According to r2SCAN, the recoil ejection of H3O from the surface of initially bare amorphous HfO2, then modified (added HBr: 10.0 per nm²) (kick along the outward normal to the group H3O as a whole, which has no covalent bonds to the surface and whose O lies 1.36 Å below the highest atom, 1.19 nm² cell at 0 K) (remark: not checked against measurements; it's an ion on the surface but leaves neutral, so this includes moving an electron; a learned potential made the glass) has a frozen-atom removal energy (to take neutral H3O far away with every atom frozen) of 5.46 eV. According to r2SCAN, interstitial hydrogen near the interface of a HfO$_{2}$ layer on Ga-terminated GaAs(001) (2.5 Å into the GaAs from interface 2, the lower cation-terminated (001) face of GaAs against HfO2, bonded to 1 As at charge +1, bonded to 1 Ga at charge -1, Fermi level at the VBM of GaAs, against H2 molecules) (remark: one site in one model; not checked against measurements) has a formation energy (charge +1) of 0.63 eV and a formation energy (charge 0) of 1.52 eV. According to r2SCAN, Ar at the Mo(001)/TiN(001) coincidence interface (one solute atom per 0.79 nm², with TiN strained -0.7% and -0.7% to fit a 8:9 surface-cell match at 45° rotation) (remark: this method missed its lab check; an idealized interface, with no sites tried inside the TiN; a lower, rearranged form isn't counted) has a Rice-Wang change in the work of separation per solute atom (negative if embrittling) (solute on the TiN fracture surface) of -4.55 eV and a change in the work of separation per area (solute on the TiN fracture surface) of -0.92 J/m². According to RPBE//rev-vdW-DF2, the RuF₅* → RuF₄* + F* elementary reaction on Al-terminated RuAl ((100) facet) with an F precoverage of 11.2 per nm² (1.07 nm² cell) (remark: the surface itself rearranges; the layer rearranges into a higher form than its reference, and a lower one may exist) has an activation barrier from the adsorbed reactant of 0.69 eV, a reverse activation barrier from the separately adsorbed products of 1.73 eV and an energy of the transition state less that on the clean surface, both relative to the gas of 5.04 eV. At the PBEsol level, NiSi2 [Fm-3m] (fluorite-type structure, in shear on (111) along [11-2], other stresses relaxed) shows a true shear stress (at 21% shear strain) of 11.5 GPa, a true shear stress (at 24.5% shear strain) of 13.8 GPa, a true shear stress (at 25.6% shear strain) of 14.1 GPa, a true shear stress (at 26.2% shear strain) of 14.0 GPa, a true shear stress (at 27.1% shear strain) of 13.6 GPa and a true shear stress (at 28% shear strain) of 12.8 GPa. According to r2SCAN, an In atom (bonded to 5 O; to 6 O without the defect; 2.06 Å from the defect) at an O vacancy (charge +2; the missing O was bonded to 3 In; nearest metals In at 2.1 Å, In at 2.1 Å, In at 2.7 Å, Zn at 3.0 Å and In at 3.8 Å) in amorphous oxide of In and Zn in the atomic ratio 5:1 (remark: not checked against measurements; a learned potential made the glass; without the cell's charged background, about 0.2 eV higher per unit of positive charge; with the core hole its sign may differ) has an initial-state In 1s binding-energy shift (relative to its element's mean in the defect-free film) of 0.08 eV and an initial-state In 1s binding-energy shift (relative to the same atom without the defect) of 0.08 eV. At the RPBE//r²SCAN+rVV10 level, the reaction Cu(acac)2 → Cu(acac)* + acac* (dissociative adsorption) on bare Co(0001) (0.84 nm² cell) (remark: not checked against measurements; a bond of the adsorbed molecule has already changed) shows an adsorption energy before reaction (negative if bound) of 0.66 eV. At the RPBE//rev-vdW-DF2 level, the surface reaction CH$_{3}$CHC* → CH$_{2}$CHC* + H* over θ-CuAl$_{2}$(101) (Al/Cu termination) shows an activation barrier from the adsorbed reactant of 1.47 eV. According to r2SCAN, an Ca atom dissolved interstitially in amorphous Zn$_{2}$SiO$_{4}$ (charge q = +2, average of all cells) (remark: a learned potential made the glass) has a Bader charge of Ca (at the transition state of migration) of 1.58 e, a net spin moment (at the transition state of migration) of 0.0 μB, a distance from Ca to its nearest atom (at the transition state of migration) of 2.16 Å and a strain energy of the glass (at the transition state of migration) of 3.49 eV. At the PBEsol (partly with r²SCAN force constants) + T-matrix and Boltzmann transport level, an Ir substitutional on In (Ir$_{In}$) in rhombohedral ZnInGaO$_{4}$ (indium gallium zinc oxide) [#160] (ordered structure, neutral defects, concentration 1 × 10²⁰ cm⁻³, directionally averaged) (remark: the same calculation in r2SCAN missed its lab check; the real, disordered material conducts heat much less well) shows a lattice thermal conductivity at 300 K (with only the defect's mass change) of 20.7 W/(m K) and a lattice thermal conductivity at 300 K (with only the defect's force-constant change) of 21.5 W/(m K). According to r2SCAN, gallium at the Σ5 (310)[001] symmetric tilt grain boundary in fcc aluminum (one solute per 1.01 nm² of boundary area) (remark: only its sign was checked against measurements) has a Rice-Wang change in the work of separation per solute atom (negative if embrittling) (solute left where the cleavage finds it) of -0.29 eV and a change in the work of separation per area (solute left where the cleavage finds it) of -0.05 J/m². According to HSE06, C on O's site next to Y on Hf's site in HfZrO4 [Pc] (polar orthorhombic phase, Hf and Zr in alternate (001) planes, charge 0, spin 1/2, on the O site with 2 Hf and 2 Zr at a mean 2.19 Å, about C1 symmetry, nucleus: O with 1 C at 1.43 Å, 2 Zr at 2.17 to 2.22 Å and 2 Hf at 2.58 to 2.73 Å, 1.43 Å from the atom with the most spin) (remark: this charge is never the stable one) has a principal ¹⁷O hyperfine value (smallest in size) of 5.80 MHz, a principal ¹⁷O hyperfine value (middle in size) of 7.94 MHz, a principal ¹⁷O hyperfine value (largest in size) of -49.0 MHz and a core-polarization part of the isotropic ¹⁷O hyperfine coupling of 14.3 MHz. At the LC-ωPBE-D3(BJ)/SMD//B3LYP-D4 level, the aqueous cleavage of the Si-N bond of SiF3-NHSi(NH2)3 (a cluster model of silicon nitride) by acid hydrolysis with H3O⁺ (3 further explicit waters, etchant at 1 mol/L, associative path) (remark: this method missed its lab check) shows a Gibbs energy of the reactant complex relative to the separated reactants (25 °C) of -8.0 kJ/mol, a Gibbs energy of the first transition state relative to the separated reactants (Si-O forms, 25 °C) of -0.6 kJ/mol, a Gibbs energy of the first intermediate relative to the separated reactants (adduct, 25 °C) of -28.4 kJ/mol, a Gibbs energy of the second intermediate relative to the separated reactants (adduct, 25 °C) of -47.2 kJ/mol, a Gibbs energy of the third transition state relative to the separated reactants (H transfer, 25 °C) of -17.1 kJ/mol and a Gibbs energy of the third intermediate relative to the separated reactants (adduct, 25 °C) of -38.7 kJ/mol. At the PBEsol level, the band of the bend of CH bonded to two C and Ru (the 6th highest in wavenumber of 6 such; 2 modes per cell) at the reacting site before the step C5H5* + H* → CpH (earlier: CpH dissociates at a bond to H) on pristine Ru(0001) slab (1.0 nm² supercell) (remark: such values missed their lab check in r2SCAN+rVV10) shows a harmonic wavenumber (intensity-weighted mean) of 721 cm-1. At the r2SCAN level, the La-vacancy pair (La$_{Al}$–V$_{O}$) in α-alumina (charge state +2) (remark: such values missed their lab check) shows an initial-state O 1s binding-energy shift from the perfect crystal (one atom 3.1 Å from the defect's centre) of 0.39 eV, an initial-state O 1s binding-energy shift from the perfect crystal (one atom 3.2 Å from the defect's centre) of 1.17 eV, an initial-state O 1s binding-energy shift from the perfect crystal (one atom 3.4 Å from the defect's centre) of 0.92 eV, an initial-state O 1s binding-energy shift from the perfect crystal (one atom 3.6 Å from the defect's centre, the lower in value of 2 sorts there) of 1.04 eV, an initial-state O 1s binding-energy shift from the perfect crystal (one atom 3.6 Å from the defect's centre, the higher in value of 2 sorts there) of 1.12 eV and an initial-state O 1s binding-energy shift from the perfect crystal (one atom 3.7 Å from the defect's centre, the lower in value of 2 sorts there) of 0.27 eV. According to PBEsol (partly with r²SCAN force constants) + T-matrix and Boltzmann transport, Ni at an interstitial site (Ni$_{i}$) in 4H-silicon carbide (4H, charge state +1, 1 unpaired electron(s), free-carrier–phonon scattering omitted, defect density 1e20 cm⁻³, orientationally averaged) (remark: the same calculation in r2SCAN missed its lab check on dopants that give free carriers; the defect's scattering is probably a little low; leaves out scattering by the defect's spin or reorientation; rough, as its electronic state depends on the k-points; sensitive to a small gap between the defect's levels) has a lattice thermal conductivity at 200 K of 273 W/(m K), a lattice thermal conductivity at 400 K of 125 W/(m K) and a lattice thermal conductivity at 600 K of 85.7 W/(m K). At the r2SCAN level, a regular O atom near the interface of Al2O3 on cation-terminated In0.5Ga0.5As(001) (1.2 Å into the amorphous Al2O3 from interface 1, the upper cation-terminated (001) face of In0.5Ga0.5As against Al2O3, total charge +1, reaction: H in a bond of the channel → H on the interface's O) (remark: one path at one site in one model; the bonds that change differ from those named; only H's modes are counted; not checked against measurements) shows a zero-point correction to the forward barrier (with hydrogen) of -0.074 eV, a zero-point correction to the forward barrier (with deuterium) of -0.052 eV, a zero-point correction to the reverse barrier (with hydrogen) of -0.185 eV, a zero-point correction to the reverse barrier (with deuterium) of -0.131 eV, a zero-point correction to the reaction energy (with hydrogen) of 0.111 eV and a zero-point correction to the reaction energy (with deuterium) of 0.079 eV. According to r2SCAN, a Zn atom (bonded to 4 O; 3.08 Å from the defect) at interstitial H (charge -1; as H on metal; nearest metals Zn at 1.7 Å, Zn at 1.7 Å, Zn at 3.1 Å, Zn at 3.1 Å and Zn at 3.3 Å) in amorphous InGaZnO_x (In/Ga/Zn molar ratio 1/3/6) (remark: such values missed their lab check; a learned potential made the glass; usually not the lowest form at this charge) has a quadrupole coupling C_Q of ⁶⁷Zn of -28.5 MHz and a field-gradient asymmetry η of 0.83. At the PBE0-D3(BJ) on r²SCAN+rVV10 geometries level, the reaction Zn-O + H2 → Zn-H + H-O of one molecule with one Zn-O bond in a-Zn$_{2}$SiO$_{4}$ (one representative scissile bond (1.94 Å), attacked Zn centre bound to 4 O, leaving-group O bound to 1 Si and 2 Zn at 101° and 134° to the scissile bond) (remark: the same calculation in r2SCAN+rVV10 missed its lab check on reaction energies; a learned potential made the glass; other bonds change too; the search is unsure in glasses with a metal; reducing the cations instead may be far more favourable) shows a reaction energy (from the free gas and the empty glass, negative if favourable) of 1.32 eV. According to r²SCAN+rVV10, cleavage along the (0001) plane of trigonal HfSe$_{2}$ (hafnium diselenide) [#164] (1T polytype, cleaved between atomic planes 3.10 Å apart, Se-terminated on both sides) has a longitudinal elastic stiffness along the plane's normal of 36 GPa. According to PBEsol, the band of the bend of OH bonded to Hf (2 modes per cell) at the reacting site before the step Hf-O-H* + Zr(NMe2)4 → Hf-O-Zr(NMe2)3* + HNMe2 (earlier: HfCl4 binds at O-H and loses Cl as HCl, then H2O replaces the grafted group's Cl with OH, releasing HCl (three times)) on α-cristobalite SiO$_{2}$(101) surface with 4.9 single silanol groups per nm² (1.6 nm² supercell) (remark: such values missed their lab check in r2SCAN+rVV10; less sure, as it couples to atoms that were held) has a harmonic wavenumber (intensity-weighted mean) of 647 cm-1. According to r2SCAN, orthorhombic Mo$_{2}$C (dimolybdenum carbide) [#60] (ζ-Fe$_{2}$N-type (a < c < b), shear on the (100) plane in the [001] direction, all other stress components relaxed) has a strain energy (at 17.5% shear strain) of 178.8 meV/atom, a strain energy (at 19.2% shear strain) of 207.0 meV/atom and a strain energy (at 21% shear strain) of 234.3 meV/atom. At the r²SCAN molecular dynamics level, one impact of a neutral 50 eV Ar atom on β-Si$_{3}$N$_{4}$(0001) with 6.0 nm⁻² surface Si–H species and 6.0 nm⁻² NH (normally incident, aimed 0.10 Å from H at height 0.6 Å and 0.53 Å from N at depth 0.2 Å, substrate temperature 0 K, depths relative to the highest substrate atom, negative above it) (remark: one trajectory, not a mean) shows a gain in potential energy (at 24.1 fs) of 16.87 eV, a gain in potential energy (at 31.8 fs) of 18.93 eV, a gain in potential energy (at 97.2 fs) of 28.02 eV, a gain in potential energy (at 151.9 fs) of 21.81 eV, a gain in potential energy (at 185.1 fs) of 20.81 eV and a gain in potential energy (at 232.1 fs) of 18.93 eV. At the RPBE level, W replacing Si at the (211) twin in C11b-structured MoSi$_{2}$ (one solute per 0.85 nm² of boundary area) (remark: not checked against measurements) shows a Rice-Wang change in the work of separation per solute atom (negative if embrittling) (solute left where the cleavage finds it) of 0.83 eV. According to HSE06 on r²SCAN geometries, an Nb atom dissolved interstitially in amorphous InGaZnO$_{4}$ (net charge +5, Fermi energy at midgap, cell average over ground-state sites) (remark: not checked against measurements; a learned potential made the glass) has a solution energy (against a free Nb atom) of -13.95 eV. At the RPBE level, Si substituting for Co at the coincidence interface of B20 CoSi(001) with TiN(001) (one antisite in an interface area of 0.77 nm², surface-cell ratio 4:9, relative rotation 0°, mismatch accommodated in TiN (-2.4%, -2.4%)) (remark: not checked against measurements; an idealized interface, with no sites tried inside the TiN; the interface was relaxed in a higher electronic state) shows a segregation energy from a substitutional site in bulk CoSi (negative if bound) (most stable site) of -1.64 eV. According to HSE06, a Br substitutional on O (Br$_{O}$) in bixbyite indium oxide [#206] (net spin moment: 0 μB for charge +3, 1 μB for charge +2) (remark: the host also self-traps holes; from an extrapolated curve; such barriers missed their lab check, and real ones can be far lower) has a Marcus capture barrier (hole capture at charge +2) of 0.31 eV. At the rev-vdW-DF2 level, the reaction SiH$_{2}$I$_{2}$* → SiHI$_{2}$* + H* on Ru/Si-terminated CsCl-type RuSi(110) precovered with 5.1 I per nm² (0.97 nm² surface supercell) (remark: this method missed its lab check on clean surfaces' barriers; it binds differently on the clean surface; the clean surface's value is doubtful) shows an energy of the transition state less that on the clean surface, both relative to the gas of 1.66 eV. According to PBEsol ΔSCF on r²SCAN+rVV10 geometries, a surface Ti atom (bonded to 5 N, and to In of the adsorbate; 0.1 Å below the adsorbate-free surface's top heavy atom) beside the adsorbed product of the step InMe3 → InMe2* + Me* on bare TiN(100) surface (adsorbed at a surface density of 0.86 × 10¹⁴ per cm²) (remark: its lab check passed, but had no case like this; the product may have lower forms) has a core-level Ti 2p3/2 binding-energy shift (relative to the substrate's own line) of -0.05 eV. At the ωB97M-V//ωB97X-D3(BJ) level, the gas-phase oxidative addition CuI + CH3CH2I → Cu(C2H5)I2 (remark: this method missed its lab check on activation energies; backside and radical paths weren't searched) shows an activation enthalpy at 298 K (from separated reactants, triplet path) of 209.1 kJ/mol. According to rev-vdW-DF2, the reaction SiH2Cl2* → SiHCl2* + H* on Ni/Si-terminated NiSi(111) precovered with 1.9 Me-amd per nm² (1.54 nm² cell, Me-amd: N,N'-dimethylacetamidinate) (remark: this method missed its lab check on clean surfaces' barriers; the barrier may be too high, as the path starts above the reactants' lowest state; the layer rearranges into a higher form than its reference, and a lower one may exist; the search may have missed a lower arrangement of the layer; the saddle is mainly another motion than the bond's breaking) has an energy of the transition state relative to the gas-phase reactant of -0.12 eV. According to PBEsol on HSE06 geometries, a Hf substitutional on Ga (Hf$_{Ga}$) in zinc-blende gallium phosphide (charge 0, spin 1/2, about D2 symmetry, nucleus: Ga with 4 P at 2.35 to 2.36 Å, 3.9 Å from the atom with the most spin, mean of 4 alike, the lower in isotropic coupling's size of 2 such) has a net spin on the atom (in its Voronoi cell) of 0.005 electrons.